First-principles data

DFT-PBEsol gives Au2 Ni5 Rh4 (space group P-1) (constrained to the Co2Rh4Ni5 lattice) a mean distance to the nearest neighbour of 2.484 Å and a mean distance from the Au site to its 12 nearest neighbours of 2.568 Å.
DFT-r2SCAN predicts that Cr2 Hg1 O4 (space group I41/amd) (-3% biaxial strain parallel to (100), zero out-of-plane strain) has a mean distance to the nearest neighbour of 1.990 Å, a shortest distance from Hg to its first shell of neighbours of 2.132 Å and a longest distance from Hg to its first shell of neighbours of 2.147 Å.
DFT-HSE06 gives Ba4 S10 Zr3 (space group I4/mmm) (uniaxial ε_[110] = +3%, ε⊥ = 0) a mean distance to the nearest neighbour of 2.703 Å, a shortest distance from S to its first shell of neighbours of 2.477 Å and a longest distance from S to its first shell of neighbours of 2.590 Å.
DFT-PBEsol gives Hg4SSe3 (space group P3m1) (on the lattice of Cd4SSe3) a mean distance to the nearest neighbour of 2.594 Å and a mean distance from the Hg site to its 4 nearest neighbours of 2.611 Å.
DFT-r2SCAN gives Ag1 Ga1 Sr2 (space group R3m) (constrained to the Sr2CuGa lattice) a mean distance to the nearest neighbour of 2.914 Å and a mean distance from the Ag site to its 3 nearest neighbours of 2.528 Å.
DFT-r2SCAN gives Cu1 Ga2 La1 Pt4 (space group C2/m) (+1.5% biaxial strain parallel to (001), zero out-of-plane strain) a mean distance to the nearest neighbour of 2.641 Å, a shortest distance from La to its first shell of neighbours of 3.158 Å and a longest distance from La to its first shell of neighbours of 3.160 Å.
DFT-r2SCAN gives Al5 In2 P5 Sb2 (space group R3m) (constrained to the In2Al5P5As2 lattice) a mean distance to the nearest neighbour of 2.405 Å and a mean distance from the Sb site to its 4 nearest neighbours of 2.541 Å.
DFT-PBEsol predicts that Np1 Si2 (space group C2/c) (+3% biaxial strain parallel to (010), zero out-of-plane strain) has a mean distance to the nearest neighbour of 2.539 Å, a shortest distance from Np to its first shell of neighbours of 2.979 Å and a longest distance from Np to its first shell of neighbours of 3.132 Å.